First-principles data

alpha-quartz GeO2 in P3121, Hf on Ge's site next to a vacancy of Ge, charge -1, spin 1/2, about C1 symmetry, nucleus: Ge with 4 O at 1.73 to 1.85 Å, 2.73 Å from the atom with the most spin; HSE06 (remark: the isotropic part lacks core polarization); ⁷³Ge Fermi contact hyperfine interaction: 9.38 MHz; anisotropic ⁷³Ge hyperfine coupling constant b (A∥ = a + 2b): 0.25 MHz